First-principles data

compound	symmetry	system	method	remark	result
GaAl7N8	Cm	Pd on Ga's site, an ordered alloy	HSE06	-	emission linewidth at 300 K for electron capture by the 0 charge state 0.53 eV
InAlP2	P-4m2	Pb on In's site	HSE06	this method missed its lab check on levels	emission FWHM at 300 K for hole capture in charge state 0 0.31 eV
rutile germanium dioxide	P4₂/mnm, #136	point defect Auᵢ	DD-RSH-CAM	a lower state may be missing; this method missed its lab check on levels	emission linewidth at 300 K for electron capture by the +3 charge state 0.89 eV
tetragonal PbTiO3	P4mm	Pt on Pb's site	HSE06	-	emission linewidth at 300 K for electron capture by the +1 charge state 0.66 eV
rhombohedral barium titanate	-	point defect Znᵢ	HSE06	a lower state may be missing; this method missed its lab check on levels	emission FWHM at 300 K for hole capture in charge state +1 0.72 eV
B-Nb2O5	C2/c	interstitial Co	DD-RSH-CAM	a lower state may be missing; this method missed its lab check on levels	emission linewidth at 300 K for electron capture by the +3 charge state 0.69 eV
MgAl2O4 spinel	Fd-3m	K on Al's site	HSE06	-	emission linewidth at 300 K for electron capture by the -1 charge state 0.74 eV
MgZnSe₂	P-4m2, #115	point defect B_Se, alloy with an ordered atomic arrangement	HSE06	-	emission FWHM at 300 K for hole capture in charge state -1 0.42 eV
GaAl₃P₄	P-43m, #215	point defect Bi_Ga, alloy with an ordered atomic arrangement	DD-RSH-CAM	-	emission FWHM at 300 K for hole capture in charge state 0 0.23 eV
hawleyite (cadmium sulfide)	-	point defect Pdᵢ	DD-RSH-CAM	a lower state may be missing; this method missed its lab check on levels	emission FWHM at 300 K for hole capture in charge state 0 0.37 eV
MgZn₇Se₈	F-43m, #216	point defect Pt_Mg, alloy with an ordered atomic arrangement	DD-RSH-CAM	-	emission FWHM at 300 K for hole capture in charge state -1 0.28 eV
zinc-blende ZnS	F-43m, #216	point defect Ru_Zn	HSE06	-	emission linewidth at 300 K for electron capture by the +1 charge state 0.38 eV
ceria (CeO2)	Fm-3m	interstitial P	DD-RSH-CAM	a lower state may be missing; an unsure finite-size correction; this method missed its lab check on levels	emission FWHM at 300 K for hole capture in charge state +4 0.73 eV
MgZnO₂	Pmc2₁, #26	point defect Li_Zn, alloy with an ordered atomic arrangement	DD-RSH-CAM	this method missed its lab check on levels	emission linewidth at 300 K for electron capture by the 0 charge state 0.73 eV
Mg₃CdTe₄	P-43m, #215	point defect Ga_Mg, alloy with an ordered atomic arrangement	DD-RSH-CAM	a charge may not be stable; this method missed its lab check on levels	emission FWHM at 300 K for hole capture in charge state 0 0.39 eV
inverse spinel zinc orthostannate	P4₁22, #91	point defect Ir_Zn, site 4a, first coordination shell 6 × O, average site–O distance 2.13 Å	HSE06	-	emission linewidth at 300 K for electron capture by the +2 charge state 0.59 eV